Simulation summary

hexagonal lanthanum sesquioxide [P-3m1, no. 164], Zn_La defect, charge +1, spin 1, about Cs symmetry, nucleus: La with 7 O at 2.34 to 2.77 Å, 2.76 Å from the atom with the most spin / r2SCAN on HSE06 geometries (remark: a lower, rearranged state exists; the isotropic part lacks core polarization) / isotropic HFCC for lanthanum-139: -11.6 MHz / b(¹³⁹La) (A∥ = a_iso + 2b): 0.91 MHz
amorphous InGaZnO4 with a low mass density of 5.53 g cm⁻³, O atom (neighbours Ga at 1.82 Å (which has 4 O), In at 2.13 Å (3 O), In at 2.20 Å (6 O); 2.95 Å from the defect) at an O vacancy with one H 2.7 Å away (charge -1; as H on metal; the missing O was bonded to 2 In and 1 Zn; the metals nearest to the vacant site are Zn at 1.7 Å, In at 1.7 Å, In at 2.3 Å, Zn at 3.2 Å and In at 3.3 Å) / LAK ΔSCF on r2SCAN geometries (remark: not checked against measurements; a learned potential made the glass; metals trap two of the electrons, and in HSE06 such forms are almost never as stable as charge +1; without the cell's charged background, about 0.2 eV higher per unit of positive charge) / O 1s core-level binding energy shift relative to the O average in the defect-free film: -0.32 eV
diamond-cubic Ge [Fd-3m], Pd on Ge's site, net spin 1 μB at charge +1 and 0 μB at charge 0 / HSE06 (remark: the spin is unsure) / configuration-coordinate difference ΔQ between the q = +1 and q = 0 equilibrium geometries: 3.09 amu^½ Å / largest atom displacement on changing charge state, +1/0: 0.12 Å
amorphous HfO2 on monolayer MoS2, Hf atom (bonded to 5 O at 1.94 to 2.55 Å and 1 S at 2.92 Å; 2.0 Å from the defect's centre; 1.4 Å into the amorphous HfO2 from the interface) at an O dangling bond (backed by two Hf) (charge -1; 1.2 Å into the amorphous HfO2 from the interface) in a stack / HSE06 ΔSCF on HSE06+D3(BJ) geometries (remark: atoms' shifts narrowly missed their lab check; one small model of the interface; the frozen core made Hf's shifts 21% too large in test molecules) / ΔE_B(Hf 4f) relative to the same atom in the defect-free system: -0.72 eV
a 5-atom Nb cluster on α-cristobalite SiO2(101) with 2.4 OSiMe3 and 2.4 OH per nm², lowest form found, unreacted with the surface / PBEsol (remark: the same calculation in r2SCAN+rVV10 missed its lab check; may include a change of the surface itself; an atom lies within the surface; rests on an intact structure that is metastable against reacting with the surface; the program warned about an electronic state) / mean adsorption energy per atom relative to free atoms (positive = exothermic): 4.80 eV
Si4O5N2/Si(001) interface, O atom (bonded to 3 Si at 1.75 to 1.85 Å; 0.1 Å from the defect's centre; 0.3 Å into the amorphous Si4O5N2 from the interface) at an N vacancy (charge +1; 0.4 Å into the amorphous Si4O5N2 from the interface) in a stack / r2SCAN ΔSCF on HSE06 geometries (remark: atoms' shifts narrowly missed their lab check; one small model of the interface; atoms move off their sites) / ΔBE(O 1s) vs. the interior mean of defect-free amorphous Si4O5N2: 1.27 eV
amorphous In-Zn mixed oxide with a molar In-to-Zn ratio of 2:1, O atom (bonded to 4 In at 2.07 to 2.29 Å), defect-free, quenched sample 3 / r2SCAN with semicore states (remark: such values missed their lab check; a learned potential made the glass) / ¹⁷O quadrupole coupling constant (C_Q): -2.44 MHz
hydroxylated monoclinic ZrO2(-111), with 4.5 bridging OH per nm², O atom (in C9H17N2O3Zr; bonded to H and O; accepting an H bond from O, donating an H bond to O) of the adsorbed product of the step O-Zr(C5H5)(NMe2)2* + O3 → O-Zr(C5H5)(NMe2)(NMeCH2-OOOH)* (earlier: ZrCp(NMe2)3 binds at O-H and loses NMe2 as HNMe2), coverage 0.75 per nm² / r2SCAN ΔSCF on r2SCAN+rVV10 geometries (remark: its lab check passed, but had no case like this; the product may have lower forms; less sure, as electrons probably drifted into a level that the hole pulls down) / BE(O 1s) relative to E_vac of the surface prior to adsorption (single-line experimental calibration): 538.39 eV / binding energy offset of the oxygen 1s photoemission peak from the substrate's own peak: 3.73 eV / final-state term of ΔE_B(O 1s) relative to the substrate peak: 0.92 eV
aqueous Si-O scission with H3PO4 as the etching species (Si(OSiH3)F2-OSiH3 cluster for SiO2), 2 further explicit waters, etchant at 1 mol/L, associative path / ωB97M-V/C-PCM//B3LYP-D4 (remark: this method missed its lab check; the change with temperature is unreliable) / log10 of the pseudo-first-order Eyring rate constant per bond in s⁻¹ at 80 °C and 1 mol/L etchant: 1.6 / log10 of the pseudo-first-order Eyring rate constant per bond in s⁻¹ at 160 °C and 1 mol/L etchant: 1.9
amorphous In-Ga mixed oxide with a molar In-to-Ga ratio of 1:2, O atom (of a hydroxyl; neighbours Ga at 1.85 Å (which has 4 O), In at 2.35 Å (6 O), In at 2.49 Å (6 O); H at 1.013 Å; 1.01 Å from the defect) at interstitial H (charge +1; as a hydroxyl; nearest metals Ga at 2.4 Å, In at 2.8 Å, Ga at 2.8 Å, In at 3.0 Å and Ga at 3.1 Å), 1 eV broadening, energy scale calibrated to ZnO's measured peak / r2SCAN with a full core hole (remark: not checked against measurements; a learned potential made the glass) / O K-edge absorption cross section at the 1st of 5 peaks: 0.84 Mb / σ_peak (O K-edge, 2nd of 5 peaks): 0.98 Mb / O K-edge XAS peak height (absolute cross section, 3rd of 5 peaks): 1.35 Mb / oxygen K-edge X-ray absorption cross section at peak 4 of 5: 0.53 Mb / oxygen K-edge X-ray absorption cross section at peak 5 of 5: 0.38 Mb
amorphous In-Zn mixed oxide with a molar In-to-Zn ratio of 5:1, Zn atom (bonded to 5 O at 1.92 to 2.14 Å), defect-free, quenched sample 7 / r2SCAN with semicore states (remark: such values missed their lab check; a learned potential made the glass; the sign means little, as η is near 1) / ⁶⁷Zn quadrupole coupling constant (C_Q): -22.2 MHz
monoclinic HfO2 [P21/c], W on Hf's site next to interstitial H, net spin 1 μB at charge +2 and 2 μB at charge +1, in a metastable form at charge +1 / HSE06 (remark: the pair isn't bound at some charges; the host also self-traps holes; such barriers missed their lab check, and real ones can be far lower) / Marcus barrier for valence-band hole capture by the +1 charge state: 1.35 eV
In-Ga-Zn oxide (amorphous, 1:3:6 metal atomic ratio), Zn atom (bonded to 4 O; 3.88 Å from the defect) at interstitial H (charge +1; as a hydroxyl; nearest metals Ga at 2.2 Å, Zn at 2.3 Å, Zn at 2.3 Å, Zn at 2.7 Å and Zn at 2.8 Å) / r²SCAN (remark: not checked against measurements; a learned potential made the glass; includes a lasting rearrangement of the glass; without the cell's charged background, about 0.2 eV higher per unit of positive charge; with the core hole its sign may differ) / initial-state zinc 1s core-electron binding energy minus its mean value in the film without defects: 0.72 eV / ΔE_B(Zn 1s, initial state) with respect to the same site in the defect-free cell: 0.29 eV
2H-tungsten(IV) sulfide, Cl_S defect, net spin 0 μB at charge +1 and 1 μB at charge 0 / HSE06 (remark: such values missed their lab check) / Franck–Condon shift d_FC in charge state +1, from the geometry of charge state 0: 0.42 eV / Huang-Rhys parameter for charge state +1, from the relaxed geometry of charge state 0: 14 / effective phonon energy ħΩ in charge state +1, along the +1/0 configuration coordinate: 29 meV / effective phonon energy ħΩ in charge state 0, along the +1/0 configuration coordinate: 17 meV / full width at half maximum of the emission band at 0 K for hole capture at charge 0: 0.22 eV
3C-carborundum [F-43m, no. 216], O_C–C_Si complex, 3C polytype, charge +1, spin 1/2, about C3v symmetry, nucleus: Si with 4 C at 1.87 to 1.94 Å, 3.05 Å from the atom with the most spin, mean of 6 alike / DD-PBE0 on HSE06 geometries / local spin population from Voronoi analysis: 0.019 electrons
In-Ga-Zn oxide (amorphous, 1:2:1 metal atomic ratio), In atom (with a share of the trapped electrons; neighbours O at 2.10, 2.12, 2.26 and 2.57 Å; nearest metal Ga at 2.72 Å; 1.48 Å from the defect) at an O vacancy with one H 3.3 Å away (charge -1; as H on metal; the missing O was bonded to 2 Ga and 1 Zn; the metals nearest to the vacant site are In at 1.5 Å, Ga at 1.8 Å, Zn at 2.1 Å, In at 3.2 Å and Ga at 3.3 Å) / r2SCAN ΔSCF (remark: not checked against measurements; a learned potential made the glass; metals trap two of the electrons, and in HSE06 such forms are almost never as stable as charge +1; without the cell's charged background, about 0.2 eV higher per unit of positive charge) / In 3d core-level binding energy shift relative to the In average in the defect-free film: -0.55 eV
otherwise Cl-covered Si(001)-2×1, reaction I* + H* → HI(g) (recombinative desorption) at the two atoms of one dimer (Ge-I and Ge-H), 2.36 nm² cell / r2SCAN+rVV10 (remark: this method missed its lab check on barriers) / reaction barrier: 1.72 eV / reverse barrier height measured from the adsorbed product state: 0.10 eV / overall E_a (max. rise from any state to a later state, incl. desorption): 2.38 eV
In-Ga-Zn oxide (amorphous, 2:3:1 metal atomic ratio), Ga atom (bonded to 4 O; 2.97 Å from the defect) at interstitial H (charge -1; as H on metal; nearest metals In at 1.9 Å, In at 1.9 Å, In at 2.8 Å, Ga at 3.0 Å and Ga at 3.1 Å) / LAK on r2SCAN geometries (remark: such values missed their lab check; a learned potential made the glass; usually not the lowest form at this charge; includes a lasting rearrangement of the glass) / NQCC C_Q for Ga-71: -14.2 MHz
orthorhombic TiSi (titanium monosilicide) [Pnma, no. 62], vacancy-mediated Ru diffusion, on Ti's site, paired with a vacancy of Ti, axes b < c < a / PBEsol on r2SCAN geometries (remark: not checked against measurements) / binding energy of the solute–vacancy pair (positive values mean binding): 0.47 eV
bond-breaking step CH3C(CH)CH3* → CH3CCH3* + CH* on the Mo/Si-terminated (110) slab of tetragonal MoSi2 / RPBE//rev-vdW-DF2 (remark: not checked against measurements) / reaction energy relative to isolated adsorbed species, without coadsorbate interactions: -0.36 eV
threefold-coordinated Si atom (two Si neighbors, one O neighbor, one dangling bond) near the substrate interface in Si(001)/SiO2/HfO2 model 2, 0.5 Å into the Si from interface 1, the upper (001) face of Si against SiO2, total charge 0, reaction: Si• + HF → Si-F + H / HISS + transition-state theory with a kT/h prefactor (remark: one path at one site in one model; the released atom ends up bonded, not free; an end point may not be fully relaxed; not checked against measurements) / log10 of the backward rate constant in s⁻¹, including ZPE correction, at 125 °C: -28.2 / log10 of the backward rate constant in s⁻¹, including ZPE correction, at 400 °C: -11.2
reaction Ir(hfac)(CO)2* → Ir(CO)2* + hfac* on Ir(211) precovered with 7.7 O per nm², 1.82 nm² cell, hfac: hexafluoroacetylacetonate / RPBE//rev-vdW-DF2 / E_TS − E(gas-phase reactant): 2.16 eV
a shorted capacitor of polar (Pca21) HfO2 (001) between Ti-ended TiN(111) electrodes, 8 cation planes thick, rock-salt TiN strained to fit the film, abrupt single-domain model, polarization counted from cubic fluorite / r2SCAN+rVV10 (remark: this method missed its lab check; includes any change in the interface's bonding) / Δφ_Bn on switching P from pointing toward the electrode to pointing away from it: -0.12 eV
a single O adatom on V(110) / r2SCAN+rVV10 (remark: not checked against measurements; the slab's magnetism may be an artefact) / adatom adsorption energy, E_ads = E(slab+atom) − E(slab) − E(atom): -8.069 eV
Ta2N [P-3m1], free-standing 0.44 nm thick (10-10) film, 5 atomic layers, both faces Ta-terminated and cut 0.89 Å above the next Ta layer / PBEsol on rescaled r2SCAN geometries (remark: this method missed its lab check on elements' work functions) / Φ: 4.58 eV
rhombohedral dibismuth triselenide [R-3m, no. 166], Pd_Bi defect / r2SCAN+rVV10 / Bader charge on Pd for defect charge state q = +1: 0.38 e / Bader charge on Pd for defect charge state q = 0: 0.36 e
amorphous In-Ga mixed oxide with a molar In-to-Ga ratio of 1:5, H atom (of a hydroxyl; nearest O at 0.969 and 2.34 Å; its O has Ga at 1.87 Å (which has 4 O), Ga at 1.99 Å (5 O)) at interstitial H (charge +1; as a hydroxyl; nearest metals Ga at 2.4 Å, Ga at 2.5 Å, Ga at 2.6 Å, Ga at 3.0 Å and Ga at 3.4 Å) / HSE06 on r2SCAN geometries (remark: such values missed their lab check, which had only other elements; a learned potential made the glass) / ²H quadrupole coupling constant C_Q: 0.287 MHz / asymmetry parameter of the nuclear quadrupole interaction: 0.05
NH2(ads) on CO-precovered Rh(111) with a CO areal density of 9.9 × 10^14 cm⁻², 1.01 nm² cell / rev-vdW-DF2 / closest N(ads)–Rh(surf) contact: 2.05 Å / N-H bond length of the adsorbed species: 1.03 Å
gaseous SnCl(OEt), name: chloro(ethoxo)tin / binary-encounter-Bethe (BEB) theory on G0W0 levels//ωB97X-D3(BJ) (remark: this method missed its lab check) / peak electron-impact TICS: 15.4 Å²
Ni(CH2CHCH2)Cp adsorbed on Ni-terminated δ-Ni2Si(100) (axes b < a < c) precovered with 1.9 CH2CHCH2 per nm², 1.05 nm² cell / optB88-vdW//rev-vdW-DF2 (remark: the same calculation in rev-vdW-DF2 missed its lab check on clean surfaces) / E_form referenced to the isolated gas-phase Ni(allyl)Cp molecule: -1.96 eV
amorphous In-Ga mixed oxide with a molar In-to-Ga ratio of 1:1, O atom (neighbours Ga at 1.93 Å (which has 3 O), Ga at 1.93 Å (6 O), In at 2.19 Å (6 O); 3.29 Å from the defect) at an O vacancy with one H 3.2 Å away (charge -1; as H on metal; the missing O was bonded to 3 In and 1 Ga; the metals nearest to the vacant site are Ga at 1.7 Å, In at 1.8 Å, In at 2.5 Å, Ga at 3.6 Å and Ga at 3.7 Å) / HSE06 on r2SCAN geometries (remark: such values missed their lab check; a learned potential made the glass; metals trap two of the electrons, and in HSE06 such forms are almost never as stable as charge +1) / ¹⁷O quadrupole coupling constant (C_Q): -2.35 MHz / asymmetry parameter of the nuclear quadrupole interaction: 0.89
bare TiO2(101) (anatase), reaction Ti(OiPr)4 → Ti(OiPr)3* + OiPr* (dissociative adsorption), 1.16 nm² cell / HSE06-D3(BJ)//r2SCAN+rVV10 (remark: r2SCAN+rVV10 missed its lab check on barriers; a higher saddle may lie on the way; crowded by its periodic images; the saddle covers only a later part of the step) / ΔE‡ (from the adsorbed state): 0.01 eV / TS energy vs. separated reactants: -2.74 eV / overall kinetic barrier (largest cumulative energy climb between any state and a later one): 0.01 eV